Computed values

At the PET-OMAD-S (machine-learned potential) level, a neutral indium-site vacancy (site 3 of 3) in Au2 In3 Sn1 (R3m) (24-atom simulation cell, with respect to the elemental phases) shows a formation energy of 0.83 eV.
According to PBEsol, a neutral tungsten-on-tantalum antisite defect in O4 Ta1 W1 (Cmmm) (24-atom simulation cell, with respect to the elemental phases) has a formation energy of 1.50 eV.
According to SevenNet-l3i5+D3(BJ) (machine-learned potential), the neutral lutetium self-interstitial in Lu1 O8 Ta2 Y1 (P2) (24-atom simulation cell, with respect to the elemental phases) has a formation energy of 2.66 eV.
At the PBEsol level, a neutral titanium-on-gallium antisite defect in As3 Ga1 Ti2 (P-6m2) (24-atom simulation cell, with respect to the elemental phases) shows a formation energy of -1.78 eV.
At the PET-OMat-S (machine-learned potential) level, a neutral N vacancy (site 3 of 6) in W3Mo5N8 (Cm) (32-atom cell, from the pure elements) shows a formation energy of 1.96 eV.
According to r2SCAN, a neutral zinc-site vacancy in smithsonite (zinc carbonate) (40-atom simulation cell, with respect to the elemental phases) has a formation energy of 6.23 eV.
According to revPBE, a neutral Sn vacancy in SnSi3Ge4 (R3m) (32-atom cell, from the pure elements) (remark: doubtful: it includes the strain energy of another functional's geometry) has a formation energy of 0.47 eV.
According to PBEsol, a neutral silicon-on-palladium antisite defect in Co2 Pd1 Pt1 Si4 (Pm) (32-atom simulation cell, with respect to the elemental phases) has a formation energy of 2.14 eV.
According to LDA, a neutral germanium-site vacancy (4-fold site) in Ge3 N8 Si3 (R-3m) (28-atom simulation cell, with respect to the elemental phases) has a formation energy of 8.68 eV.
At the MACE-MPA-0+D3(BJ) (machine-learned potential) level, a neutral phosphorus-on-gallium antisite defect (site 1 of 3) in Ga1 In1 P2 (P3m1) (36-atom simulation cell, with respect to the elemental phases) shows a formation energy of 2.11 eV.
At the r2SCAN level, the neutral argon interstitial in Ag1 La3 S7 Si1 (P63) (24-atom simulation cell, with respect to the elemental phases) shows a formation energy of 3.02 eV.
According to PBE, a neutral aluminum-on-iron antisite defect in B2 iron monoaluminide (32-atom supercell, Fe-rich conditions) has a formation energy of 1.25 eV.
At the PBE level, a neutral carbon-site vacancy (site 1 of 3) in a sheet of C3 Pb3 Si2 (32-atom simulation cell, with respect to the elemental phases) shows a formation energy of -1.90 eV.
At the PET-OMat-S+D3(BJ) (machine-learned potential) level, a neutral Te vacancy in Cs4HgCdTe2 (R-3m) (under -2% of biaxial strain in the (0001) plane ({111} on the underlying cubic axes), 32-atom cell, from the pure elements) shows a formation energy of 3.08 eV.
At the PBEsol level, a neutral C vacancy (next to 3 Si and 1 Ta) in TaSiC2 (R3m) (28-atom cell, from the pure elements) shows a formation energy of 1.43 eV.
At the PBEsol level, a neutral germanium-site vacancy in Ge1 O4 Sn1 (Cmmm) (24-atom simulation cell, with respect to the elemental phases) shows a formation energy of 11.65 eV.
According to PBE+D3(BJ), a neutral aluminum-site vacancy in Al1 Ga3 O6 (R3) (40-atom simulation cell, with respect to the elemental phases) (remark: doubtful: it includes the strain energy of another functional's geometry) has a formation energy of 12.31 eV.
At the SevenNet-0+D3(BJ) (machine-learned potential) level, a neutral zinc-on-selenium antisite defect in sphalerite zinc selenide (32-atom supercell, Zn-rich conditions) shows a formation energy of 1.88 eV.
At the revPBE level, a neutral Si vacancy (site 2 of 5) in SnSi7 (Cmm2) (24-atom cell, Sn-rich) (remark: doubtful: it includes the strain energy of another functional's geometry) shows a formation energy of 1.84 eV.
According to rSCAN, the neutral vacancy in BC8 silicon (32-atom simulation cell, with respect to the elemental phases) (remark: doubtful: it includes the strain energy of another functional's geometry) has a formation energy of 2.37 eV. Measurements on Si (Fd-3m) find a vacancy formation energy of 3.85 eV (neutral vacancy).
According to PBE+D3(BJ), a neutral Cd vacancy in chalcopyrite CdGeAs2 (I-42d) (32-atom cell, from the pure elements) (remark: doubtful: it includes the strain energy of another functional's geometry) has a formation energy of 1.92 eV.
At the PBE level, a neutral In-on-Al antisite in Cu2InAlO4 (Pnnm) (32-atom cell, from the pure elements) shows a formation energy of 3.86 eV.
According to PET-MAD-S 1.6 (machine-learned potential), the neutral hydrogen interstitial in Mo1 N4 Nb1 Zr2 (Pmm2) (32-atom simulation cell, with respect to the elemental phases) has a formation energy of 0.77 eV.
At the r²SCAN+D4 level, a neutral hydrogen-site vacancy in As1 Ca2 H1 (P4/mmm) (32-atom simulation cell, with respect to the elemental phases) shows a formation energy of 1.49 eV.
At the PBEsol level, a neutral zirconium-site vacancy in C2 Nb1 Zr1 (R-3m) (28-atom simulation cell, with respect to the elemental phases) shows a formation energy of 7.00 eV.
According to RPBE, a neutral silver-site vacancy in Ag1 Al2 Ti1 (P4/mmm) (32-atom simulation cell, with respect to the elemental phases) (remark: doubtful: it includes the strain energy of another functional's geometry) has a formation energy of 0.28 eV.
According to PET-OMat-S (machine-learned potential), the neutral silicon self-interstitial in orthorhombic magnesium silicon nitride (32-atom simulation cell, with respect to the elemental phases) has a formation energy of 7.69 eV.
According to r2SCAN, the neutral calcium self-interstitial in Ca1 Mg14 Nb1 (P-6m2) (48-atom simulation cell, with respect to the elemental phases) (remark: doubtful: it includes the strain energy of another functional's geometry) has a formation energy of 1.33 eV.
At the PET-MAD-S 1.6 (machine-learned potential) level, a neutral Al vacancy in Ga2AlSb3 (P3m1) (24-atom cell, from the pure elements) shows a formation energy of 2.56 eV.
According to PBE, a neutral antimony-on-indium antisite defect in CuAu-ordered InGaSb2 (32-atom simulation cell, with respect to the elemental phases) has a formation energy of 1.34 eV.
According to PBEsol, the neutral phosphorus self-interstitial in Mo1 Nb1 P3 Ta1 (P3m1) (biaxially strained by +1% in the (0001) plane, supercell of 24 atoms, pure-element chemical potentials) has a formation energy of 3.83 eV.
According to PBE, a neutral Se vacancy (site 2 of 2) in CdZnSe2 (Pmc21) (32-atom cell, from the pure elements) (remark: doubtful) has a formation energy of 2.45 eV.